Calculated properties

HfF4(-111) surface, reaction Hf* + 4 F* + 3 Al(CH3)3(g) → Hf vacancy + HfF(CH3)3(g) + 3 AlF(CH3)2(g) at a top Hf atom (originally bonded to 6 F), surface area of 1.78 nm² per cell
functional: RPBE//r²SCAN+rVV10
remark: r2SCAN+rVV10 missed its lab check on which materials etch
energy change of the overall reaction per etched atom: 1.99 eV

chlorine-terminated m-HfO2(-111) with a Cl surface density of 9.2 nm⁻², reaction Hf* + 4 Cl* + 4 Htfac(g) → Hf vacancy + Hf(tfac)4(g) + 4 HCl(g) (tfac = trifluoroacetylacetonate) at a top Hf atom (originally bonded to 4 O and 3 Cl), surface area of 1.31 nm² per cell
functional: RPBE//r²SCAN+rVV10
remark: r2SCAN+rVV10 missed its lab check on which materials etch; includes the strain of a crowded layer; may include a rearrangement of the surface
energy change of the overall reaction per etched atom: -1.66 eV

bulk SnF4 in I4/mmm, etch reaction SnF4(s) + 4 CH3OH(g) → Sn(OCH3)4(g) + 4 HF(g)
functional: r²SCAN+rVV10
energy change of the overall reaction per etched atom: 3.39 eV

pristine α-Al2O3(0001), reaction Al* + 3 HCl(g) + NMe3(g) → Al vacancy holding 3 H + AlCl3(NMe3)(g) at a top Al atom (originally bonded to 3 O), surface area of 1.37 nm² per cell
functional: rev-vdW-DF2//r²SCAN+rVV10
remark: not checked against measurements
energy change of the overall reaction per etched atom: -2.99 eV

ZnF2(110) surface, reaction Zn* + 2 F* + Hacnac(g) → Zn vacancy + ZnF(acnac)(g) + HF(g) (acnac = 4-iminopent-2-en-2-olate) at a top Zn atom (originally bonded to 5 F), surface area of 1.65 nm² per cell
functional: HSE06-D3(BJ)//r²SCAN+rVV10
remark: r2SCAN+rVV10 missed its lab check on which materials etch
energy change of the overall reaction per etched atom: 2.98 eV

fluorinated monoclinic ZrO2(-111), with 18.0 F per nm², reaction Zr* + 4 F* + 4 iPrOH(g) → Zr vacancy + Zr(OiPr)4(g) + 4 HF(g) at a top Zr atom (originally bonded to 6 F; already out on the surface, 6.4 Å from its lattice site), in a rebuilt form of the surface, 1.33 nm² cell
functional: RPBE//r²SCAN+rVV10
remark: r2SCAN+rVV10 missed its lab check on which materials etch; the surface has many rebuilt forms, and lower ones may exist; the surface is metastable, as it has a lower form
energy change of the overall reaction per etched atom: 3.12 eV

NiF2(110) surface, reaction Ni* + 2 F* + 2 Si(CH3)3(OCH3)(g) → Ni vacancy + Ni(OCH3)2(g) + 2 SiF(CH3)3(g) at a top Ni atom (originally bonded to 5 F), surface area of 1.20 nm² per cell
functional: rev-vdW-DF2//r²SCAN+rVV10
remark: r2SCAN+rVV10 missed its lab check on which materials etch
energy change of the overall reaction per etched atom: 3.03 eV

CuCl(110) surface, reaction Cu* + Cl* + HNMe2(g) → Cu vacancy + Cu(NMe2)(g) + HCl(g) at a top Cu atom (originally bonded to 3 Cl), surface area of 1.60 nm² per cell
functional: r²SCAN+rVV10
remark: this method missed its lab check on which materials etch; the whole slab distorted, so it may not be the real surface
energy change of the overall reaction per etched atom: 4.44 eV